First-principles data

rev-vdW-DF2 gives the reaction Mo(N(CH3)2)4* + H* → Mo(N(CH3)2)3* + HN(CH3)2* on Mo(110) precovered with 11.4 H per nm² (slab cell with a surface area of 1.75 nm²) (remark: this method missed its lab check on clean surfaces' barriers) a transition-state energy relative to the separately adsorbed reactants of 1.39 eV.
optB88-vdW//rev-vdW-DF2 predicts that the reaction CCHCHCHO* + O* → CCHCHCO* + OH* on Ru(10-11) (remark: the same calculation in rev-vdW-DF2 missed its lab check) has a transition-state energy relative to the separately adsorbed reactants of 1.53 eV.